Simulation summary

PBEsol+D3(BJ) predicts that the (11-20) surface plane of CdInSbS (R3m) (11.0 Å thick film) has an ionization potential (IP) of 4.87 eV.

HSE06 hybrid DFT predicts that the (110) surface of ZnGeN2 (I-42d) (9.6 Å film) has an ionization potential (IP) of 6.52 eV.

DFT (PBEsol) predicts that the (010) surface of CsRb2LaF6 (C2/m) (14.0 Å film) has an ionization potential (IP) of 6.83 eV.

r²SCAN+D3(BJ) gives the (010) surface plane of copper bismuth oxide CuBiO2 (C2/m) (9.0 Å thick film) an ionization potential (IP) of 4.12 eV.

r2SCAN meta-GGA gives the (010) surface plane of AuSnSbTe3 (P2_1/m) (8.6 Å thick film) an ionization potential (IP) of 4.81 eV.

HISS predicts that a sheet of SbAsO3 (P21/c) (2 layers) has an ionization potential (IP) of 6.91 eV.

MS1 gives the (010) surface plane of SrHOBr (C2/m) (6.4 Å thick film) an ionization potential (IP) of 5.85 eV.

r2SCAN meta-GGA predicts that the (100) surface plane of MgGaNO (Pca2_1) (8.4 Å thick film) has an ionization potential (IP) of 5.16 eV.

HSE06 hybrid DFT predicts that the (110) surface plane of baddeleyite-type hafnium dioxide (7.2 Å thick film) has an ionization potential (IP) of 7.01 eV.

SOGGA gives a two-dimensional structure of ScSbSe3 an ionization potential (IP) of 5.17 eV.

r2SCAN meta-GGA gives the (11-20) surface of KHS (R3m) (12.3 Å film) an ionization potential (IP) of 5.02 eV.

DFT-LDA gives the (001) surface plane of low-temperature orthorhombic sodium cyanide (Pmmn) (14.6 Å thick film) an ionization potential (IP) of 7.20 eV.

DFT (PBEsol) gives the (101) surface of Ga2Te5 (I4/m) (15.4 Å film) an ionization potential (IP) of 5.09 eV.

HSE06 hybrid DFT gives a slab model of the (110) surface of rubidium scandium oxide RbScO2 (ca. 10 Å thick, in the ordered crystal's own setting) an ionization potential (IP) of 5.17 eV.

DFT (PBEsol) gives the (001) surface plane of beryllium thallium bromide BeTlBr3 (C2/m) (5.4 Å thick film) an ionization potential (IP) of 6.58 eV.

HSE06 hybrid DFT gives the (11-20) surface plane of cesium actinium sulfide CsAcS2 (R3m) (6.6 Å thick film) an ionization potential (IP) of 4.31 eV.